Calculated properties

We ran r2SCAN ΔSCF on r2SCAN+rVV10 geometries on a C atom (bonded to 3 H and C; one of 2 alike) of intact adsorbed SiMe3(NEt2) on bare Ru(0001) (coverage 0.99 per nm²) (remark: not checked against measurements; the hole is probably overscreened in this small cell; a charge-transfer final state, so the main line may lie higher) and found that its core-level C 1s binding-energy shift (relative to C bonded to 3 H and C in gaseous SiMe3(NEt2), after adding the adsorbate-free surface's work function) is 0.21 eV and its final-state (screening) part of the C 1s shift (relative to C bonded to 3 H and C in gaseous SiMe3(NEt2), after adding the adsorbate-free surface's work function) is -1.78 eV.

We ran r2SCAN on brittle cleavage parallel to the (100) crystallographic plane of titanium disilicide (Fddd, No. 70) (C54 phase, b < a < c, cleaved at the 0.62 Å interlayer spacing, both surfaces Si-terminated) (remark: not checked against measurements; r2SCAN probably overstates the clean faces' magnetism) and found that its ideal work of separation to form two surfaces relaxed with (1×1) periodicity is 3.83 J m-2, its unrelaxed cleavage energy (total for both faces) is 4.15 J m-2, its σ_max of the rigid traction–separation curve is 26.2 GPa, its critical opening δc at peak cohesive stress is 0.71 Å and its ideal work of separation per severed bond (no relaxation) is 0.53 eV.